DFT results

crystal; space group; functional; remark; energy of mixing from RbAgZnS2 and RbCuZnS2 in the Cmme structure [meV/atom]
AgCuRb2S4Zn2; No. 12; AM05; doubtful: it includes the strain energy of another functional's geometry; -0.430